| Formula | Case | Functional | Remark | Relative lowering of the 300 K lattice thermal conductivity [%] | Increase in thermal resistivity at 300 K [m K/kW] |
|---|---|---|---|---|---|
| 4H-SiC | C-site Al (Al_C), 4H, Al displaced from the h C lattice site like an interstitial adjacent to a vacancy, +3 charge state, 2 unpaired electrons, no free-carrier scattering, defect density 1×10²⁰ /cm³, directional average | HSE06 (partly with r2SCAN force constants) + T-matrix and Boltzmann transport | the same calculation in r2SCAN missed its lab check on dopants that give free carriers; the defect's scattering is probably a little low; leaves out scattering by the defect's spin or reorientation; from a small supercell, whose images affect the defect strongly | 65 | 3.9 |